Calculations on Lu$_2$HfO$_4$Br$_2$ (No. 139) with PBE yield a ρ of 7.47 g/cc, an energy relative to the most stable decomposition products of 54 meV/atom and a cohesive energy of 6.32 eV per atom.
With PBE, we obtain for La2WO6 (C2/c) a ρ of 6.72 g/cc, an energy relative to the most stable decomposition products of 75 meV/atom and a cohesive energy of 6.91 eV per atom.
With r2SCAN+rVV10, we obtain for LuBiO2Cl2 (R3m) a ρ of 6.84 g/cc, an energy relative to the most stable decomposition products of 102 meV/atom and a cohesive energy of 4.92 eV per atom.
Calculations on BaZnGe (No. 194) with PBE yield a ρ of 5.41 g/cc, an energy relative to the most stable decomposition products of -52 meV/atom, a cohesive energy of 2.75 eV per atom and a total DOS at the Fermi energy of 0.22 per eV per atom.